* CoPt3Cu5 [Fmm2]: r2SCAN mean distance from Pt to its 12 nearest neighbours 2.653 Å
* Co₂Pt₃Cu₇ [Cmmm, no. 65]: r2SCAN mean distance from Pt to its 12 nearest neighbours 2.628 Å